Simulation summary

Formula; System; Theory; Remark; Infrared band strength per cell for out-of-plane polarisation [km/mol]
amorphous SiO₂ surface model (OH coverage = 4.1 nm⁻²); band of the symmetric C-H stretch of CH3 bonded to Si (2 modes per cell) at the reacting site after the step O-H* + SiMe3(NEt2) → O-SiMe2(NEt2)* + CH4, lateral cell size 1.5 nm²; rev-vdW-DF2; "not checked against measurements; one small patch, and a learned potential made the glass; the product may have lower forms"; 0.6